Task: estimate the PBEsol on HSE06 geometries result for Au on Ga's site in wurtzite GaN [P63mc] (charge 0, spin 1, about Cs symmetry, nucleus: Ga with 4 N at 1.93 to 1.95 Å, 3.32 Å from the atom with the most spin, mean of 2 alike) (remark: the ground state is unsure; the sign means little, as η is near 1).
Answer: nuclear quadrupole coupling constant (NQCC) of gallium-69 5.47 MHz

Q: What does DD-PBE0 on HSE06 geometries give for the Sn_Ga-Mg_Ga associate in monoclinic Ga2O3 (charge +1, spin 1/2, on the Ga site with 6 O at a mean 2.00 Å and the Ga site with 6 O at a mean 2.00 Å, about C1 symmetry, nucleus: Ga with 6 O at 1.93 to 2.09 Å, 2.09 Å from the atom with the most spin)?
A: The nuclear quadrupole coupling constant (NQCC) of gallium-69 is 19.2 MHz and the N↑ − N↓ in the atom's Voronoi cell is -0.006 electrons.